The band of the Si-O stretch of OH bonded to Si (the lower in wavenumber of 2 such; one mode per cell) at the reacting site after the step Mg-O-H* + Hf(NMe2)4 → Mg-O-Hf(NMe2)3* + HNMe2 (earlier: MgCp2 binds at O-H and loses Cp as CpH, then H2O replaces the grafted group's Cp with OH, releasing CpH) on α-cristobalite SiO2(101) surface with 4.9 single silanol groups per nm² (cell area 1.6 nm²) was studied in DFT-PBEsol (remark: not checked against measurements; the product may have lower forms; rough, from few k-points), where its infrared band strength per cell, summed over the two in-plane axes equals 120 km/mol.